Calculated properties

At the AM05 level, Al2W2S7O (Imm2, No. 44) (remark: doubtful: the cell and its end members may not have kept one structure) shows an energy of mixing from WAlO4 and WAlS4 in the Cmmm structure of 43.79 meV/atom.

At the rev-vdW-DF2 level, W2Al2S5O3 (Imm2) (remark: doubtful: it includes the strain energy of another functional's geometry) shows an energy of mixing from WAlO4 and WAlS4 in the Cmmm structure of 59.53 meV/atom.